orthorhombic K₂NaFeO₃(001) (Cmme, #67), a half layer of Na termination above K, from the bulk band edges
functional: DFT-HSE06
ionization energy: 3.18 eV